Formula  Symmetry  Case  Functional  Average volume per atom [Å³ per atom]
Ni2Pd2Au  Pmmn  2 + 2 superlattice  EAM (force field)  13.9